1. ordered spinel Li₂NiMn₃O₈: r2SCAN+U shifted to the HSE06 gap refractive index at long wavelengths 2.30, electronic permittivity 5.27, refractive index at 589 nm 2.42, Abbe number 13, onset of direct absorption at 1 per μm 3.59 eV, calculated onset above band gap 0.45 eV
2. triclinic Zn₃V₄(PO₄)₆ (space group P1̄): r2SCAN+U shifted to the HSE06 gap refractive index at long wavelengths 1.78, electronic permittivity 3.18, refractive index at 589 nm 1.81, birefringence at long wavelengths 0.047, birefringence at 589 nm 0.052, Abbe number 37
3. RuSeS (space group P213): r2SCAN shifted to the HSE06 gap refractive index at long wavelengths 3.68, electronic permittivity 13.5, refractive index at 589 nm 4.22, onset of direct absorption at 1 per μm 2.21 eV, calculated onset above band gap 0.78 eV, onset of direct absorption at 10 per μm 2.71 eV
4. Na2CdUS4 (space group P2/m): r2SCAN shifted to the HSE06 gap refractive index at long wavelengths 2.21, electronic permittivity 4.90, refractive index at 589 nm 2.31, birefringence at long wavelengths 0.195, birefringence at 589 nm 0.272, onset of direct absorption at 1 per μm 2.94 eV
5. triclinic K₄PdP₂S₈ (space group P1̄): r2SCAN+rVV10 shifted to the HSE06 gap refractive index at long wavelengths 2.07, electronic permittivity 4.30, refractive index at 589 nm 2.16, birefringence at long wavelengths 0.224, birefringence at 589 nm 0.285, Abbe number 15
6. K2UO2Br4 (space group C2/m): r2SCAN+rVV10 shifted to the HSE06 gap refractive index at long wavelengths 1.79, electronic permittivity 3.21, refractive index at 589 nm 1.84, birefringence at long wavelengths 0.087, birefringence at 589 nm 0.127, Abbe number 20
7. monoclinic LiAuP₂ (space group Cc): r2SCAN shifted to the HSE06 gap refractive index at long wavelengths 3.65, electronic permittivity 13.3, refractive index at 589 nm 4.38, birefringence at long wavelengths 0.354, birefringence at 589 nm 0.432, onset of direct absorption at 1 per μm 1.09 eV
8. trigonal bismuth telluride chloride (BiTeCl) (space group P3m1): r2SCAN+rVV10 shifted to the HSE06 gap refractive index at long wavelengths 3.00, electronic permittivity 9.02, refractive index at 589 nm 3.54, birefringence at long wavelengths 0.337, birefringence at 589 nm 0.580, onset of direct absorption at 1 per μm 2.16 eV